crystal & symmetry & system & theory & result \\
\hline
TiPtSi & Pnma & -0.8% biaxial strain in the (001) plane & r²SCAN & E$_{strain}$ 2.009 meV per atom; avg. in-plane stress (+ = tension) -2.825 GPa \\
rutile HfO2 & P42/mnm & -2% uniaxial strain along [100] & CHGNet 0.3.0 (machine-learned potential) & E$_{strain}$ 1.886 meV per atom; σ$_{uniaxial}$ (tensile > 0) -2.305 GPa \\
SSeZn$_2$ & P3m1, No. 156 & -1% biaxial strain in the (0001) plane & r²SCAN & E$_{strain}$ 2.305 meV per atom; avg. in-plane stress (+ = tension) -1.507 GPa \\
OZn & - & 2D sheet, +3% biaxial strain in its plane & rigid-ion Morse (force field) & E$_{strain}$ 34.55 meV per atom; average in-plane stress σ$_{2D}$ (+ tensile, − compressive) 4.231 N/m \\